DFT (r2SCAN) gives triclinic LiAg4In3 [No. 2] a G of 27 GPa and an elastic modulus of 72 GPa.